Simulation summary

HfNbC (space group Cm)
functional: DFT-HSE06
average DOS within approximately ±0.4 eV of the Fermi level: 0.506 states/eV per atom

Ge2Si5C (space group P3m1)
functional: HSEsol
average DOS within approximately ±0.4 eV of the Fermi level: 0.037 states/eV per atom

Mg8Al15Ge (space group C2)
functional: DFT-r2SCAN
average DOS within approximately ±0.4 eV of the Fermi level: 0.407 states/eV per atom

UOs2Si2 (space group C2/m), v_{Si}⁰ center, 30-atom supercell
functional: DFT-PBEsol
average DOS within approximately ±0.4 eV of the Fermi level: 1.219 states/eV per atom
electron spin polarization in an energy window around EF: 3.15 %
net spin magnetization integrated over the cell: 0.996 μB
highest spin moment of any atom: 1.591 μB

LaPdNiSb2 (space group P4/nmm), Sb_{Pd}⁰ center, 30-atom supercell
functional: r2SCAN+rVV10
average DOS within approximately ±0.4 eV of the Fermi level: 0.403 states/eV per atom

IrSn (space group P-3m1), Lu_{Sn} center, 1 out of 18
functional: OFR2
average DOS within approximately ±0.4 eV of the Fermi level: 0.429 states/eV per atom

ScRh2Si2 (space group I4/mmm)
functional: TM
average DOS within approximately ±0.4 eV of the Fermi level: 0.427 states/eV per atom

VRuPtNi (space group Pmmm)
functional: r2SCAN+SOC
average DOS within approximately ±0.4 eV of the Fermi level: 0.918 states/eV per atom

Sn2Si5C4Ge3 (space group Cm), P substituting for Ge (next to 4 Si), 11.1% P
functional: DFT-PBEsol
average DOS within approximately ±0.4 eV of the Fermi level: 0.195 states/eV per atom

NbRh3 (space group Pm-3m), Cu substituting for Rh, 4.17% Cu
functional: DFT-HSE06
average DOS within approximately ±0.4 eV of the Fermi level: 0.440 states/eV per atom

AuAl7 (space group Fm-3m)
functional: r2SCAN+rVV10
remark: doubtful
average DOS within approximately ±0.4 eV of the Fermi level: 0.334 states/eV per atom

YZr2Ga9 (space group P4/mmm)
functional: DFT (LDA)
remark: doubtful
average DOS within approximately ±0.4 eV of the Fermi level: 0.371 states/eV per atom